Calculated properties

1. Co2NaTeO6 (No. 146): r2SCAN+U effective density of states for holes at T = 300 K 9.2e+20 cm⁻³, E(VB) − E(VB−1) in the spin channel of the valence-band maximum 0.08 eV, energy offset to the valence-band maximum of the other spin channel 0.03 eV
2. ScMg8 (I4/mmm): r2SCAN average net Bader charge per Sc atom 0.82 e, average net Bader charge per Mg atom -0.10 e
3. Bi4Te5S (Cm): r2SCAN+rVV10 Pugh's ductility index (B/G) 1.61, vl 2.68 km s⁻¹, transverse sound velocity 1.56 km s⁻¹, average sound velocity 1.73 km s⁻¹, TD 160 K, lower limit of lattice thermal conductivity 0.31 W/m-K
4. Ir2In9 (P21/c): r2SCAN Fermi-level DOS including spin-orbit effects 0.26 per eV per atom